r2SCAN with semicore states run on amorphous In-Ga mixed oxide with a molar In-to-Ga ratio of 1:1, O atom (bonded to 3 In and 1 Ga at 1.85 to 2.49 Å), defect-free, quenched sample 5 (remark: such values missed their lab check; a learned potential made the glass) finished: quadrupole coupling C_Q of ¹⁷O = 3.74 MHz
HSE06 on r2SCAN geometries run on amorphous In-Ga mixed oxide with a molar In-to-Ga ratio of 1:5, In atom (bonded to 4 O; 3.52 Å from the defect) at interstitial H (charge +1; as a hydroxyl; nearest metals Ga at 2.5 Å, Ga at 2.6 Å, In at 2.8 Å, Ga at 2.8 Å and Ga at 2.8 Å) (remark: such values missed their lab check, which had only other elements; a learned potential made the glass; includes a lasting rearrangement of the glass; the sign means little, as η is near 1) finished: quadrupole coupling C_Q of ¹¹⁵In = 242 MHz
r2SCAN+rVV10 run on GaMe3 adsorbed on zinc-blende ZnS(110), with one H2S for each top Zn, a third of them split into SH and H, coverage 0.82 per nm², intact finished: net Bader charge on the adsorbate = -0.09 e, vacuum level shift on adsorption = 0.30 eV
r2SCAN molecular dynamics run on ordered In₀.₅Ga₀.₅As, In knock-on, CuAu-ordered zinc blende structure, bonded to 4 As, 144-atom cell at 0 K, kicked along [0.59 -0.24 1], 47° from pointing at a bonded neighbour, on a line that passes 1.1 Å from the As atom 4.7 Å ahead, one trajectory after a recoil of 13.1 eV finished: closest Ga-In approach in the cell = 2.42 Å, closest In-In approach in the cell = 3.11 Å
HSE06 run on C-for-Si substitution in the near-interface region of the SiO₂/4H-SiC(11̄00) stack, 0.3 Å into the amorphous SiO2 from interface 1, at a site bonded to 1 C + 3 O (remark: one site in one model; one charge is only metastable; this method missed its lab check) finished: transition level above valence band of 4H-SiC (+2/+1) = -0.43 eV, transition level below conduction band of 4H-SiC (+2/+1) = 3.57 eV, transition level above valence band of amorphous SiO2 (+2/+1) = 1.73 eV, transition level below conduction band of amorphous SiO2 (+2/+1) = 5.75 eV, transition level above valence band of 4H-SiC (+2/0) = -0.49 eV, transition level below conduction band of 4H-SiC (+2/0) = 3.63 eV
r2SCAN run on Mo at the coincidence interface of Rh(111) with N-terminated WC-type TaN(0001), one solute atom per 1.00 nm², matched at 16:13 surface cells, rotated by 13.9°, TaN strained by 1.5% and 1.5% (remark: not checked against measurements; an idealized interface, with no sites tried inside the TaN) finished: segregation energy from a substitutional site in bulk Rh (negative if bound) (most stable site) = -0.32 eV
r2SCAN run on amorphous In-Zn oxide (In:Zn = 5:1), O atom (bonded to 3 In and 1 Zn; 3.66 Å from the defect) at interstitial H (charge +1; as a hydroxyl; nearest metals In at 2.6 Å, In at 2.6 Å, In at 2.6 Å, In at 2.8 Å and In at 3.4 Å) (remark: not checked against measurements; a learned potential made the glass; without the cell's charged background, about 0.2 eV higher per unit of positive charge; with the core hole its sign may differ) finished: initial-state O 1s binding-energy shift (relative to its element's mean in the defect-free film) = 0.73 eV, initial-state O 1s binding-energy shift (relative to the same atom without the defect) = 0.14 eV
r2SCAN+rVV10 run on silicon (100) surface in the 2×1 reconstruction with one chlorine atom bonded to each dimer atom, C atom (in CH3; bonded to 3 H, and to Si of the surface) of reacted Hf(MeCp)2Me(OMe) (split into C13H17ClHfO (with Cl from the slab, with no bond to the surface) and CH3 (on Si)), coverage 0.42 per nm² (remark: other products may be lower) finished: bond length C-H = 1.09 Å, bond length C-Si (to the surface) = 1.87 Å, height above the adsorbate-free surface's top heavy atom = -0.1 Å
harmonic transition-state theory on r2SCAN+rVV10//rev-vdW-DF2 run on dissociation of adsorbed HCOOH to adsorbed HCO and OH on the Rh(211) surface with CH₂CHCH₂ preadsorbed at a coverage of 2.8 nm⁻², 1.07 nm² cell (remark: the same calculation in rev-vdW-DF2 missed its lab check on clean surfaces' barriers; the layer rearranges into a higher form than its reference, and a lower one may exist; the slab's lower magnetic state isn't used) finished: log10 of the forward rate constant in s⁻¹ (200 °C) = 6.8, log10 of the forward rate constant in s⁻¹ (300 °C) = 7.7, log10 of the forward rate constant in s⁻¹ (400 °C) = 8.4
rev-vdW-DF2 run on clean titanium (0001) surface, ordered monolayer of the thiol C18H38S (R-SH → RS* + ½ H2, R = octadecyl), 4.49 molecules per nm², 1 per cell (remark: r2SCAN+rVV10's magnetism here may be an artefact; without spin, though the layer may be magnetic) finished: number of gauche bonds in the tails = 0 per cell, mean number of bonds to the surface = 3 per molecule, mean bond length from the molecule's S to the surface's Ti = 2.42 Å
optB88-vdW//rev-vdW-DF2 run on MoO₂I₂ adsorbed on Mo(110) already carrying 5.3 I adatoms per square nanometre, 1.12 nm² cell (remark: the same calculation in rev-vdW-DF2 missed its lab check on clean surfaces; the layer rearranges into a higher form than its reference, and a lower one may exist) finished: adsorption energy (negative if bound) = -3.16 eV
RPBE//rev-vdW-DF2 run on CH3C(CH)NH2 adsorbed on Pt(111) (remark: the same calculation in rev-vdW-DF2 missed its lab check) finished: formation energy (against CH4(g), NH3(g) and H2(g)) = 3.54 eV
PBEsol run on α-cristobalite SiO2(101) with 4.9 single silanols per nm², band of the O-H stretch of weakly hydrogen-bonded OH bonded to Si (one mode per cell) at the reacting site before the step Si-O-H* + HfCl4 → Si-O-HfCl3* + HCl (earlier: SiCl4 binds at O-H and loses Cl as HCl, then H2O replaces the grafted group's Cl with OH, releasing HCl (three times)), 1.6 nm² cell (remark: such values missed their lab check in r2SCAN+rVV10) finished: harmonic wavenumber = 3628 cm-1
ωB97M-V/C-PCM//B3LYP-D4 run on aqueous reaction in which the HO₂⁻ anion oxidizes the gallium–arsenic bond of the GaAs model cluster Ga(OH)₂(H₂O)-AsH₂, 3 further explicit waters, etchant at 1 mol/L, multistep oxidation (remark: this method missed its lab check; includes the metal's uptake of water; the metal may hold too few waters) finished: Gibbs energy of the fourth transition state relative to the separated reactants (Ga-As breaks and 2 H transfers, 25 °C) = -253.5 kJ/mol
r2SCAN+rVV10 on r2SCAN geometries run on a-Al₂O₃ with F (reconstructed), one impact of a neutral 25 eV H atom, incident along the normal, on a line that passes 1.32 Å from F 0.7 Å above the top and 1.45 Å from Al 0.5 Å below the top, slab at 0 K, at the moment of the greatest force on the projectile (remark: not checked against measurements; one trajectory, not a mean; a learned potential made the glass) finished: potential energy (relative to the slab at rest and the projectile far away) = 12.59 eV
PBEsol on rescaled r2SCAN geometries run on Al [Fm-3m], Ti-F pair (Ti on Al's site and F off-centre on a vacant Al site), 108-site supercell, 2.12 Å apart, on lattice sites 2.82 Å apart, sharing 2 host neighbours, F beside 2 Al (remark: the same calculation in r2SCAN missed its lab check on indium's pairs in Cu and Ag; may include binding to the vacancy beside F; the interaction reaches far, so further shells and periodic images may matter) finished: binding energy (positive if they attract) = -0.146 eV